Simulation summary

* (001)-oriented Ag6ZnGa surface (space group P4/mmm): r2SCAN meta-GGA surface energy per unit area 1.0 J m-2
* (151)-oriented Cr2B3 surface (space group Cmcm): r2SCAN meta-GGA surface energy per unit area 2.5 J m-2
* (101)-oriented ZrMoO4 surface (space group I4_1/amd): r2SCAN meta-GGA (remark: perhaps lowered by a distortion) surface energy per unit area 1.2 J m-2
* (001)-oriented Hf3TiN surface (space group C2/m): r2SCAN meta-GGA surface energy per unit area 1.9 J m-2
* (102)-oriented Ta2MoIr surface (space group P4_2/mmc): r2SCAN meta-GGA surface energy per unit area 3.1 J m-2
* (60-1)-oriented gallium niobate surface (space group C2/m): r2SCAN meta-GGA surface energy per unit area 1.0 J m-2
* (110)-oriented Ca7PbTi8O24 surface (space group I-4m2): r2SCAN meta-GGA surface energy per unit area 1.1 J m-2
* (001)-oriented BiGa3Te2 surface (space group I4/mmm): RPBE surface energy per unit area 0.1 J m-2
* (213)-oriented InSn2Sb surface (space group I-42d): r2SCAN+rVV10 surface energy per unit area 0.6 J m-2
* hexagonal antiperovskite Ba3SbN (space group P63/mmc), (10-10) surface: r2SCAN meta-GGA surface energy per unit area 0.5 J m-2
* (001)-oriented Fe2Pt surface (space group I4_1/amd): r2SCAN meta-GGA surface energy per unit area 2.0 J m-2
* (001)-oriented Hf14ZrNbO32 surface (space group P1): r2SCAN meta-GGA surface energy per unit area 1.6 J m-2
* (110)-oriented AgAu8 surface (space group I4/mmm): r2SCAN meta-GGA surface energy per unit area 1.0 J m-2
* (101)-oriented chalcopyrite silver aluminum sulfide surface: r2SCAN meta-GGA surface energy per unit area 0.5 J m-2
* (01-12)-oriented rhombohedral bismuth ferrite surface: r2SCAN+U+rVV10 surface energy per unit area 0.9 J m-2
* ScZrSn (space group P4/nmm), (001) surface: r2SCAN meta-GGA surface energy per unit area 0.8 J m-2
* (01-12)-oriented Hf5Al2C3 surface (space group R-3m): r2SCAN meta-GGA surface energy per unit area 2.0 J m-2
* (10-1)-oriented NiIrSb6 surface (space group C2/m), nonmagnetic calculation: r2SCAN+rVV10 surface energy per unit area 0.9 J m-2
* (131)-oriented Y6Sb5Te surface (space group C2/m): r2SCAN+rVV10 surface energy per unit area 0.7 J m-2
* Pr3CoC4 (space group C2/m), (310) surface, no spin: r2SCAN meta-GGA surface energy per unit area 1.2 J m-2
* (201)-oriented Bi31CrO32Se16 surface (space group Cmm2): r2SCAN meta-GGA surface energy per unit area 0.5 J m-2
* (010)-oriented HfBeTl surface (space group Cmcm): r2SCAN+rVV10 surface energy per unit area 1.0 J m-2
* CuMg7Sc16O32 (space group P-43m), (110) surface: r2SCAN meta-GGA surface energy per unit area 1.7 J m-2
* NaBa4B10O18ClF2 (space group P21/c), (001) surface: r2SCAN meta-GGA (remark: perhaps lowered by a distortion) surface energy per unit area 0.8 J m-2